Simulation summary

## B$_{2}$CuFeSr (I$\bar{4}$m2, No. 119)
LDA results
remark: doubtful: it includes the strain energy of another functional's geometry
formation energy from the elements: -0.06 eV per atom

## BaCaS$_{4}$Sr$_{2}$ (Cmmm, No. 65)
MS0 results
formation energy from the elements: -2.34 eV per atom

## MgNa$_{2}$STe$_{2}$Zn (Cm, No. 8)
r²SCAN results
formation energy from the elements: -1.05 eV per atom

## Au$_{5}$BaZn (I$\bar{4}$m2, No. 119)
PET-OMat-S (machine-learned potential) results
formation energy from the elements: -0.39 eV per atom

## IrMgTaZn (F$\bar{4}$3m, No. 216)
rVV10 results
formation energy from the elements: -0.30 eV per atom

## Ge$_{2}$Ti$_{2}$Y (I4/mmm, No. 139)
rSCAN results
formation energy from the elements: -0.76 eV per atom

## AgCuHf (I4mm, No. 107)
PBEsol results
formation energy from the elements: -0.06 eV per atom

## In$_{2}$S$_{2}$Se (R$\bar{3}$m, No. 166)
r2SCAN+rVV10+SOC results
formation energy from the elements: -0.75 eV per atom

## Ba4In3Ga3Si2 (Imm2)
LDA results
remark: doubtful: it includes the strain energy of another functional's geometry
formation energy from the elements: -0.43 eV per atom

## CdLa$_{2}$O$_{6}$Pb (R3, No. 146)
r²SCAN results
formation energy from the elements: -2.40 eV per atom

## As4Se3SBr4 (Cm)
LDA results
formation energy from the elements: -0.45 eV per atom

## C15 Cr$_{2}$Zr
optPBE-vdW results
formation energy from the elements: -0.04 eV per atom

## Cu$_{2}$TiZn (F$\bar{4}$3m, No. 216)
SevenNet-0 (machine-learned potential) results
formation energy from the elements: -0.12 eV per atom

## Ag$_{2}$CuZr (I$\bar{4}$m2, No. 119)
optB88-vdW results
remark: doubtful: it includes the strain energy of another functional's geometry
formation energy from the elements: -0.03 eV per atom

## AsGePZn (I2$_{1}$2$_{1}$2$_{1}$, No. 24)
LDA results
remark: doubtful: it includes the strain energy of another functional's geometry
formation energy from the elements: -0.16 eV per atom

## Cs$_{2}$I$_{6}$KMo (Fm$\bar{3}$m, No. 225)
r²SCAN results
formation energy from the elements: -1.35 eV per atom

## CaMg$_{2}$P$_{2}$ (P$\bar{3}$m1, No. 164)
LDA results
formation energy from the elements: -1.02 eV per atom

## AlCuMg$_{4}$ (I422, No. 97)
LDA results
formation energy from the elements: -0.05 eV per atom

## BaCo2B2 (I4/mmm)
OFR2 results
remark: doubtful: it includes the strain energy of another functional's geometry
formation energy from the elements: -0.33 eV per atom

## CuK$_{5}$O$_{4}$ (C2/m, No. 12)
r2SCAN+D3(BJ) results
formation energy from the elements: -1.14 eV per atom

## C$_{2}$CuSnZr$_{4}$ (P$\bar{6}$m2, No. 187)
r²SCAN results
formation energy from the elements: -0.70 eV per atom

## zinc diarsenide (ZnAs$_{2}$) (Pna2$_{1}$, No. 33)
r²SCAN results
formation energy from the elements: -0.22 eV per atom
experiment: ZnAs2 (P21/c): formation enthalpy = -0.145 eV/atom (298 K)

## full-Heusler TiFe2Ge (Fm-3m)
PBEsol results
formation energy from the elements: -0.58 eV per atom

## Al$_{3}$RhSc$_{3}$Si$_{2}$ (P$\bar{6}$2m, No. 189)
vdW-DF2 results
formation energy from the elements: -0.75 eV per atom

## Hg$_{2}$Mg$_{3}$SSe$_{4}$ (R3m, No. 160)
LDA results
remark: doubtful: it includes the strain energy of another functional's geometry
formation energy from the elements: -0.85 eV per atom

## CsH$_{4}$PdRb (P$\bar{4}$n2, No. 118)
r²SCAN results
formation energy from the elements: -0.34 eV per atom

## BCl$_{2}$KS$_{3}$Zn$_{2}$ (R32, No. 155)
LDA results
formation energy from the elements: -1.04 eV per atom

## Al$_{3}$Bi$_{4}$N$_{7}$ (R3m, No. 160)
PBEsol results
remark: doubtful
formation energy from the elements: 0.12 eV per atom

## ZrRhAl5 (P4/mmm)
MS2 results
formation energy from the elements: -0.62 eV per atom

## Al$_{2}$NbTi (P4/mmm, No. 123)
LDA results
formation energy from the elements: -0.39 eV per atom

## HgCd3S2Te2 (P3m1)
SCAN results
remark: doubtful: it includes the strain energy of another functional's geometry
formation energy from the elements: -0.50 eV per atom

## RuTa$_{2}$ (P$\bar{3}$m1, No. 164)
PBEsol results
formation energy from the elements: -0.28 eV per atom